Ce3Y2ThS6 (#12) was studied in DFT-r2SCAN, where its Fermi-level DOS projected onto Ce 5d orbitals (per eV per Ce atom) equals 0.72, its Fermi-level DOS projected onto Ce 4f orbitals (per eV per Ce atom) equals 0.92, its Fermi-level DOS projected onto Y 4d orbitals (per eV per Y atom) equals 0.65, its Fermi-level DOS projected onto Th 6d orbitals (per eV per Th atom) equals 0.71, its Fermi-level DOS projected onto Th 5f orbitals (per eV per Th atom) equals 0.52 and its Fermi-level DOS projected onto S 3p orbitals (per eV per S atom) equals 0.053.
Within DFT-r2SCAN, Sc3TiPt4 (#139) is found to have a DOS at the Fermi level (SOC included) of 0.73 per eV per atom and a SOC-corrected cohesive energy of 5.81 eV per atom.
GaPO3Se (#1) was studied in DFT-r2SCAN, where its Pugh ratio (K/G) equals 1.36, its longitudinal sound velocity equals 3.99 km s⁻¹, its transverse acoustic velocity equals 2.43 km s⁻¹, its Debye velocity equals 2.69 km s⁻¹, its θ_D equals 307 K and its minimum lattice thermal conductivity equals 0.72 W/m-K.
Ti4PtZn3 (#51) was studied in DFT-r2SCAN, where its enthalpy of formation equals -0.4 eV per atom.
EuNi2 (#227) was studied in DFT-r2SCAN, where its magnetization M equals 2.2 μB/atom.
Within DFT-r2SCAN, LaIrC2 (Cc) (remark: metallic, and in good metals electrons carry most of the heat) is found to have a Pugh ratio (K/G) of 2.63, a longitudinal sound velocity of 5.14 km s⁻¹, a transverse acoustic velocity of 2.58 km s⁻¹, a Debye velocity of 2.89 km s⁻¹, a θ_D of 348 K and a minimum lattice thermal conductivity of 0.93 W/m-K.
Within DFT-r2SCAN, Mg5InSn4 (#123) is found to have a CIE 1976 lightness of 86, an a* (CIELAB colour) of 18, a CIELAB b* of -2 and a C* (CIELAB color) of 18.
Within DFT-r2SCAN, RuRhPt6 (#12) is found to have an atomic volume of 15 Å³ per atom.
Hf2PdAu6 (#12) was studied in DFT-r2SCAN, where its Pd quadrupolar coupling constant C_Q (absolute value) equals 147 MHz and its max. NQR freq. (Pd) equals 43.4 MHz.
Cs3Rb3BaI8 (#166) was studied in r2SCAN+rVV10, where its enthalpy of formation equals -1.8 eV per atom.
Tl3Bi2CrS6 (#12) was studied in DFT-HSE06, where its calculated bandgap energy equals 1.3 eV.
Within r2SCAN+rVV10 shifted to the HSE06 gap, Ba3BiO3Cl3 (#62) is found to have a lowest photon energy with direct absorption coefficient α_dir ≥ 1 μm⁻¹ of 5.15 eV, a calculated absorption onset relative to the band gap of 0.01 eV, a lowest photon energy with direct absorption coefficient α_dir ≥ 10 μm⁻¹ of 5.17 eV, an α at 589 nm (direct transitions only) of 0.00 per μm and an ideal PCE at 0.5 μm absorber thickness (direct transitions only) of 0.0 %.
Within DFT-r2SCAN, ZrFe4B4 (P42/nmc) is found to have an electric field gradient V_zz at B of -0.64 ×10²¹ V/m², an electric field gradient asymmetry η at the boron nucleus of 0.52, a B quadrupolar coupling constant C_Q (absolute value) of 0.625 MHz and a max. NQR freq. (B) of 0.326 MHz.
Within DFT-r2SCAN, SrZnAs2O7 (#14) is found to have a C44 of 30.7 GPa, a C55 of 40.0 GPa, a C66 of 42.2 GPa, a C15 of -12.0 GPa, a C25 of -11.7 GPa and a C35 of 3.0 GPa.
C5H6NO7V3 (#4) was studied in r2SCAN+rVV10, where its electron occupation of the 2p subshell per nitrogen atom equals 2.8, its occupied N 2p band center relative to the valence band maximum equals -7.46 eV, its electron occupation of the 1s subshell per hydrogen atom equals 0.6, its occupied H 1s band center relative to the valence band maximum equals -7.38 eV, its electron occupation of the 3d subshell per vanadium atom equals 3.0 and its occupied V 3d band center relative to the valence band maximum equals -4.37 eV.
Sr3Rh2O7 (#139) was studied in DFT-r2SCAN, where its Fermi-level DOS projected onto Sr 4d orbitals (per eV per Sr atom) equals 0.056, its Fermi-level DOS projected onto Rh 4d orbitals (per eV per Rh atom) equals 1.29 and its Fermi-level DOS projected onto O 2p orbitals (per eV per O atom) equals 0.26.
CaRuCu (#74) was studied in DFT-r2SCAN, where its electric field gradient V_zz at Ca equals -1.70 ×10²¹ V/m², its electric field gradient asymmetry η at the calcium nucleus equals 0.27, its Ca quadrupolar coupling constant C_Q (absolute value) equals 1.68 MHz, its max. NQR freq. (Ca) equals 0.357 MHz, its electric field gradient V_zz at Ru equals 16.1 ×10²¹ V/m² and its electric field gradient asymmetry η at the ruthenium nucleus equals 0.07.
Pd8InGa2 (#12) was studied in DFT-r2SCAN, where its imaginary part of the dielectric constant due to interband transitions at 0.5 eV equals 68, its imaginary part of the dielectric constant due to interband transitions at 0.75 eV equals 39, its imaginary part of the dielectric constant due to interband transitions at 1 eV equals 29, its imaginary part of the dielectric constant due to interband transitions at 1.25 eV equals 27, its imaginary part of the dielectric constant due to interband transitions at 1.5 eV equals 20 and its imaginary part of the dielectric constant due to interband transitions at 2 eV equals 16.
TaNb2Fe (#139) was studied in DFT-r2SCAN, where its abs(m_spin) on Ta (SOC) equals 0.31 μ_B and its abs(m_spin) on Fe (SOC) equals 1.97 μ_B.
Sc6IrCu2 (#71) was studied in DFT-r2SCAN, where its width of the photon-energy range with hyperbolic dispersion equals 0.00 eV and its average interband ε₂ between 800 and 2500 nm equals 35.
Tl3Ca2NpSe6 (#12) was studied in r2SCAN+rVV10, where its enthalpy of formation equals -1.3 eV per atom.
LaNbRh2Bi2 (#31) was studied in DFT-r2SCAN, where its m_e* along b equals 0.48 m_0, its electron effective mass along [100] equals 0.55 m_0 and its c-axis electron effective mass equals 1.0 m_0.
Ba3H2As4O14 (C2/c) was studied in DFT-r2SCAN, where its electron occupation of the 5p subshell per barium atom equals 5.9, its occupied Ba 5p band center relative to the valence band maximum equals -9.72 eV, its electron occupation of the 1s subshell per hydrogen atom equals 0.3, its occupied H 1s band center relative to the valence band maximum equals -6.65 eV, its electron occupation of the 4s subshell per arsenic atom equals 0.5 and its occupied As 4s band center relative to the valence band maximum equals -8.05 eV.
Within DFT-r2SCAN, ordered Sr0.75Ca0.25O (#65) is found to have a C44 of 59.5 GPa, a C55 of 68.9 GPa and a C66 of 60.0 GPa.